First-principles data

Task: estimate the HSE06 on r2SCAN geometries result for a Ga atom (bonded to 4 O; 3.39 Å from the defect) at an O vacancy holding two H (charge 0; as two H on metals; the missing O was bonded to 1 Ga and 2 Zn; nearest metals Ga at 1.8 Å, Zn at 2.0 Å, Zn at 2.8 Å, In at 2.9 Å and Ga at 3.7 Å) in InGaZnO4 in a low-density amorphous state at 4.75 g/cm³ (remark: such values missed their lab check; a learned potential made the glass).
Answer: quadrupole interaction constant C_Q of the ⁷¹Ga nucleus 23.1 MHz

Task: estimate the LAK on r2SCAN geometries result for a Ga atom (bonded to 5 O; 3.36 Å from the defect) at an O vacancy holding two H (charge 0; as two H on metals; the missing O was bonded to 4 Ga; nearest metals Ga at 1.8 Å, Ga at 2.1 Å, Ga at 2.2 Å, Ga at 2.3 Å and Ga at 3.2 Å) in a-Ga2O3 (remark: such values missed their lab check; a learned potential made the glass).
Answer: quadrupole interaction constant C_Q of the ⁷¹Ga nucleus -15.6 MHz